Simulation summary

## CrTeSe4 (space group P2/c, monoclinic)
r2SCAN+rVV10 results
remark: the magnetic order is undecided
net moment: 0.00 μB per atom

## CrP2O7 (space group P21, monoclinic)
r2SCAN+rVV10 results
largest atomic moment: 1.71 μB
magnetisation: 0.19 T
lead of parallel spins over the best other order: 6 meV per magnetic atom